When tetragonal Sr$_3$Mn$_2$O$_5$Br$_2$ (space group I4/mmm) is calculated with DFT (PBEsol), the density of electronic states g(E) within roughly 0.4 eV on either side of the Fermi level is 0.160 states/eV per atom and the largest atomic spin magnetic moment is 3.585 μB.

When orthorhombic Pt$_2$Ge (space group Pnma) (using the Co$_2$Ge cell parameters) is calculated with DFT (r2SCAN), the density of electronic states g(E) within roughly 0.4 eV on either side of the Fermi level is 0.277 states/eV per atom.

We ran r2SCAN+rVV10 on orthorhombic AlB$_7$P$_8$ (space group Imm2) (at a pressure of 0.5 GPa) and found that its density of electronic states g(E) within roughly 0.4 eV on either side of the Fermi level is 0.045 states/eV per atom.

When rhombohedral TaCo$_3$ (space group R-3m) (at a pressure of 5 GPa) is calculated with DFT (PBEsol), the density of electronic states g(E) within roughly 0.4 eV on either side of the Fermi level is 1.050 states/eV per atom.

When orthorhombic Mo$_2$Pd$_3$ (space group Cmcm) is calculated with DFT (r2SCAN) (remark: doubtful: the average over energy may be far from the value at the Fermi level itself, and can even change the other way), the density of electronic states g(E) within roughly 0.4 eV on either side of the Fermi level is 0.773 states/eV per atom.

We ran DFT (PBE) on orthorhombic Ti$_2$CoNi$_3$Si$_6$ (space group Amm2) ([001] axis strained by +3%, remaining dimensions unchanged) and found that its density of electronic states g(E) within roughly 0.4 eV on either side of the Fermi level is 0.329 states/eV per atom.

When rhombohedral Nb$_3$Mo$_3$Co$_7$ (space group R3m) (uniaxial [0001] strain of -2%) is calculated with DFT (PBE), the density of electronic states g(E) within roughly 0.4 eV on either side of the Fermi level is 1.249 states/eV per atom, the strain energy per atom is 6.679 meV/atom and the uniaxial stress σ (positive in tension) is -8.241 GPa.

When CdI2-type FeBr$_2$ is calculated with r2SCAN+rVV10, the density of electronic states g(E) within roughly 0.4 eV on either side of the Fermi level is 0.724 states/eV per atom and the largest atomic spin magnetic moment is 3.575 μB. When it is measured, the ordered moment is 4.2 μB (for Fe, 4.2 K).

We ran DFT (PBEsol) on monoclinic Hf$_5$Pt$_3$Si$_8$ (space group Pm) (using the Ti$_5$Pt$_3$Si$_8$ cell parameters) and found that its density of electronic states g(E) within roughly 0.4 eV on either side of the Fermi level is 0.354 states/eV per atom.

We ran optB88-vdW on monoclinic TaMo$_3$S$_6$Se$_2$ (space group Pm) (-2% (001) biaxial strain) (remark: doubtful) and found that its density of electronic states g(E) within roughly 0.4 eV on either side of the Fermi level is 0.269 states/eV per atom.

We ran DFT (LDA) on trigonal MoC (space group P3m1) (+3% (0001) biaxial strain, out-of-plane dimension fixed) (remark: doubtful: the average over energy may be far from the value at the Fermi level itself, and can even change the other way) and found that its density of electronic states g(E) within roughly 0.4 eV on either side of the Fermi level is 0.465 states/eV per atom.

When orthorhombic AlB$_5$As$_6$ (space group Amm2) is calculated with DFT (LDA) (remark: doubtful), the density of electronic states g(E) within roughly 0.4 eV on either side of the Fermi level is 0.067 states/eV per atom.

We ran r2SCAN+rVV10 on monoclinic CuSn$_5$O$_6$ (space group Cm) (at a pressure of 10 GPa) and found that its density of electronic states g(E) within roughly 0.4 eV on either side of the Fermi level is 0.259 states/eV per atom.

We ran DFT (PBEsol) on hexagonal WSe$_3$ (space group P6/mmm) and found that its density of electronic states g(E) within roughly 0.4 eV on either side of the Fermi level is 0.723 states/eV per atom and its relative total energy (P4/ncc phase taken as zero) is 259.5 meV/atom.

We ran DFT (r2SCAN) on Sn3Si3C4Ge2 (space group P3m1) and found that its density of electronic states g(E) within roughly 0.4 eV on either side of the Fermi level is 0.124 states/eV per atom.

When AgInPBr (space group P2/m) (at 3 GPa) is calculated with DFT (LDA), the density of electronic states g(E) within roughly 0.4 eV on either side of the Fermi level is 0.281 states/eV per atom.

We ran DFT (LDA) on orthorhombic NbReS$_2$Te$_2$ (space group Pmn2$_1$) and found that its density of electronic states g(E) within roughly 0.4 eV on either side of the Fermi level is 0.395 states/eV per atom.

We ran DFT (LDA) on RuCuAl2 (space group Cmmm) and found that its density of electronic states g(E) within roughly 0.4 eV on either side of the Fermi level is 0.526 states/eV per atom.

We ran DFT (r2SCAN) on V5B2Si (space group I4/mcm) (+2% uniaxial strain along [110], other dimensions held) and found that its density of electronic states g(E) within roughly 0.4 eV on either side of the Fermi level is 0.412 states/eV per atom, its strain energy per atom is 6.398 meV/atom and its uniaxial stress σ (positive in tension) is 9.023 GPa.

We ran PBE+D3(BJ) on NbW3S8 (space group Cmcm) (remark: doubtful) and found that its density of electronic states g(E) within roughly 0.4 eV on either side of the Fermi level is 0.252 states/eV per atom.

We ran DFT (PBE) on C14 Laves phase NbFe2 (space group P63/mmc) (+2% biaxial strain in the (0001) plane) and found that its density of electronic states g(E) within roughly 0.4 eV on either side of the Fermi level is 1.391 states/eV per atom, its spin polarisation in the vicinity of the Fermi level is -5.75 %, its largest atomic spin magnetic moment is 1.467 μB and its mean in-plane normal stress in the tension-positive convention is 6.336 GPa.

When orthorhombic TiV$_2$NbO$_8$ (space group Cmm2) is calculated with r2SCAN+rVV10, the density of electronic states g(E) within roughly 0.4 eV on either side of the Fermi level is 0.283 states/eV per atom, the spin polarisation in the vicinity of the Fermi level is 99.72 % and the largest atomic spin magnetic moment is 1.506 μB.

We ran DFT (PBEsol) on trigonal W$_2$NbCrN$_4$ (space group P3m1) (-1% (0001) biaxial strain) and found that its density of electronic states g(E) within roughly 0.4 eV on either side of the Fermi level is 0.459 states/eV per atom, its strain energy per atom is 4.647 meV/atom and its mean in-plane normal stress in the tension-positive convention is -7.922 GPa.

We ran DFT (r2SCAN) on WHf2VO8 (space group Pm) (on the lattice of WTi2VO8) and found that its density of electronic states g(E) within roughly 0.4 eV on either side of the Fermi level is 0.207 states/eV per atom, its spin polarisation in the vicinity of the Fermi level is 66.79 % and its largest atomic spin magnetic moment is 1.295 μB.